First-principles data

compound; space group; system; functional; remark; result
added W atom in a-HfO2; -; q = +4, EF = Eg/2 above the VBM, average of the lowest-energy sites of all cells; DD-PBE0 on r2SCAN geometries; "not checked against measurements; a learned potential made the glass; an electronic state is unsure"; solution energy relative to an isolated W atom -6.85 eV
added Nb atom in a-Ni50Ta50; -; initially placed in the largest voids and relaxed, averaged over sites; RPBE on r2SCAN geometries; "not checked against measurements; a learned potential made the glass"; E_sol (ref. bulk Nb) 0.54 eV
an extra Co atom in amorphous HfAl2O5; -; charge -1, Fermi level at mid-gap, mean over cells' lowest sites; PBEsol on r2SCAN geometries; "not checked against measurements; a learned potential made the glass; the glass settled further in some cells; an electronic state is unsure"; "E_sol (ref. bulk Co) 4.45 eV; solution energy relative to an isolated Co atom -1.37 eV"
vitreous Al3O3N; -; one triplet O2 molecule, site of lowest insertion energy in one supercell, nearest atom of the unperturbed glass 2.13 Å from its center, tightest contact O–Al 2.28 Å; rev-vdW-DF2 on r2SCAN+rVV10 geometries; "not checked against measurements; a learned potential made the glass; bonds of the glass change; the search can miss sites where the gas takes an electron or reacts; the gas is partly an ion, which semilocal DFT favours"; solution energy E_sol (gas-phase reference, negative = bound) 1.29 eV
vitreous GeS2; -; one triplet O2 molecule, site of lowest insertion energy in one supercell, nearest atom of the unperturbed glass 3.1 Å from its center, tightest contact O–S 3.09 Å; r2SCAN on r2SCAN+rVV10 geometries; "not checked against measurements; a learned potential made the glass; the search can miss sites where the gas takes an electron or reacts"; solution energy E_sol (gas-phase reference, negative = bound) 0.03 eV
single Bi impurity in porous organosilicate glass (SiCOH) with methyl groups numbering two-thirds of the Si atoms; -; q = 0, average of the lowest-energy sites of the cells; r2SCAN+rVV10 on r2SCAN geometries; "not checked against measurements; the glass is a bond-switching model"; "E_sol (ref. bulk Bi) 2.21 eV; solution energy relative to an isolated Bi atom -0.33 eV"
OsAl; Pm-3m; substitutional Sb impurity at the Os site (Sb_Os); optB86b-vdW on r2SCAN geometries; not checked against measurements; Sb impurity formation energy, referenced to bulk Sb and bulk Os 1.76 eV
AuAl2; Fm-3m; substitutional Pt impurity at the Au site (Pt_Au); RPBE on r2SCAN geometries; not checked against measurements; Pt impurity formation energy, referenced to bulk Pt and bulk Au -1.58 eV
RhSi; Pnma; substitutional Ag impurity at the Si site (Ag_Si); RPBE on r2SCAN geometries; not checked against measurements; Ag impurity formation energy, referenced to bulk Ag and bulk Si 3.28 eV
Ta2N; P-31m; V on Ta's site, rich limits set by the pure elements or spontaneous vacancies, ignoring other compounds; RPBE on r2SCAN geometries; not checked against measurements; "dissolution energy of V from bulk V (Ta-rich) 0.17 eV; dissolution energy of V from bulk V (N-rich) -1.00 eV"
extra Ti atom in organosilicate glass (SiCOH) with CH2 as a quarter of its bridges; -; q = +3, EF = Eg/2 above the VBM, average of the lowest-energy sites of all cells; r2SCAN+rVV10 on r2SCAN geometries; "not checked against measurements; the glass is a bond-switching model"; "E_sol (ref. bulk Ti) 5.60 eV; solution energy relative to an isolated Ti atom 0.72 eV"
an extra Nb atom in amorphous Ta75Si25; -; relaxed from the largest voids, mean over sites; RPBE on r2SCAN geometries; "not checked against measurements; a learned potential made the glass"; E_sol (ref. bulk Nb) 1.25 eV
TiTaN2; I4_1/amd; H interstitial defect (H_i), most stable interstitial site, H with 2 Ta + 2 Ti + 4 N neighbours, relative to gas-phase H2; r2SCAN; "not checked against measurements; the real crystal is probably full of vacancies, unlike this ideal one"; "heat of solution without zero-point correction 1.93 eV; ZPE-corrected solution energy 2.08 eV"
Mo3Si; Pm-3n; Ir on Si's site, rich limits set by the pure elements or spontaneous vacancies, ignoring other compounds; PBEsol on r2SCAN geometries; not checked against measurements; "dissolution energy of Ir from bulk Ir (Mo-rich) -0.22 eV; dissolution energy of Ir from bulk Ir (Si-rich) 1.26 eV"
Ti; P6_3/mmc; substitutional Ni (Ni_Ti); r2SCAN; not checked against measurements; dissolution energy of Ni, referenced to bulk Ni 0.04 eV
TaSi2; P6222; Cd on Ta's site; r2SCAN; not checked against measurements; Cd impurity formation energy, referenced to bulk Cd and bulk Ta 4.76 eV